First-principles data

When Ca₂HfTiN₄ (P2/m) is calculated with r2SCAN meta-GGA, the average QTAIM atomic volume of Ca is 11.3 Å^3, the average QTAIM atomic volume of Hf is 10.5 Å^3, the average QTAIM atomic volume of Ti is 7.9 Å^3 and the average QTAIM atomic volume of N is 14.3 Å^3.

We ran r²SCAN+rVV10 on SiBiP (Pc) and found that its average QTAIM atomic volume of Si is 12.6 Å^3, its average QTAIM atomic volume of Bi is 33.6 Å^3 and its average QTAIM atomic volume of P is 28.4 Å^3.

When YAgGe2 (P21/m) is calculated with r2SCAN meta-GGA, the average QTAIM atomic volume of Y is 16.7 Å^3, the average QTAIM atomic volume of Ag is 19.4 Å^3 and the average QTAIM atomic volume of Ge is 22.6 Å^3.

We ran r2SCAN meta-GGA on Y₂HfGe₂ (P4/mbm) and found that its average QTAIM atomic volume of Y is 16.3 Å^3, its average QTAIM atomic volume of Hf is 23.9 Å^3 and its average QTAIM atomic volume of Ge is 28.4 Å^3.

When Sc6IrZn5 (Cmmm) is calculated with r2SCAN meta-GGA, the average QTAIM atomic volume of Sc is 11.7 Å^3, the average QTAIM atomic volume of Ir is 30.6 Å^3 and the average QTAIM atomic volume of Zn is 23.2 Å^3.

When Ba₄CaCu₂V₄F₂₈ (C2) is calculated with r²SCAN+U, the average QTAIM atomic volume of Ba is 23.5 Å^3, the average QTAIM atomic volume of Ca is 11.3 Å^3, the average QTAIM atomic volume of Cu is 9.5 Å^3, the average QTAIM atomic volume of V is 7.1 Å^3 and the average QTAIM atomic volume of F is 14.0 Å^3.

We ran r²SCAN+rVV10 on TlBaBr₃ (Cmcm) and found that its average QTAIM atomic volume of Tl is 33.1 Å^3, its average QTAIM atomic volume of Ba is 27.9 Å^3 and its average QTAIM atomic volume of Br is 42.6 Å^3.

When Ba₂SnS₄ (P2₁/c) is calculated with r²SCAN+rVV10, the average QTAIM atomic volume of Ba is 27.2 Å^3, the average QTAIM atomic volume of Sn is 17.8 Å^3 and the average QTAIM atomic volume of S is 32.1 Å^3.

When Mg₂TaVO₆ (R3) is calculated with r²SCAN+U, the average QTAIM atomic volume of Mg is 4.7 Å^3, the average QTAIM atomic volume of Ta is 9.0 Å^3, the average QTAIM atomic volume of V is 8.0 Å^3 and the average QTAIM atomic volume of O is 13.2 Å^3.

We ran r²SCAN+rVV10 on C₁₂H₁₁BrN₂O (P-1) and found that its average QTAIM atomic volume of C is 9.8 Å^3, its average QTAIM atomic volume of H is 6.3 Å^3, its average QTAIM atomic volume of O is 16.7 Å^3, its average QTAIM atomic volume of N is 13.8 Å^3 and its average QTAIM atomic volume of Br is 37.4 Å^3.

We ran r²SCAN+rVV10 on NaSn₂As₂ (R-3m) and found that its average QTAIM atomic volume of Na is 10.0 Å^3, its average QTAIM atomic volume of Sn is 24.7 Å^3 and its average QTAIM atomic volume of As is 33.9 Å^3.

When C₂₀H₃₄N₂NiO₄P₂S₄ (P-1) is calculated with r²SCAN+rVV10, the average QTAIM atomic volume of S is 30.8 Å^3.